DFT results

defect chalcopyrite ZnGa2S4 by HSE06+D3 → net moment 0.00 μB/atom
(100)-oriented Mn7 Zr6 surface (space group C2/m) by r2SCAN → surface energy 1.78 J/m2
O32 Sb1 V8 Y7 (space group I-4) by r2SCANh → net moment 0.00 μB/atom
Tm3Mg2Al (space group P4/mmm) by r2SCAN (remark: 4f moments left out; the magnetic order is undecided) → net moment 0.06 μB/atom